{"formula": "amorphous Al2O3 with 7.2 OH per nm²", "case": "HfCl4 adsorbed on a full inhibitor layer of ethanol (bound by EtOH + OH* → C2H5O* + H2O; 5.4 per nm²), less one molecule per cell,, 1.11 nm² cell", "xc": "rev-vdW-DF2//r2SCAN+rVV10", "remark": "not checked against measurements; one patch of a glass that a learned potential made; the slab has a lower form", "adsorption energy for molecular (undissociated) adsorption, negative if favourable [eV]": -1.27}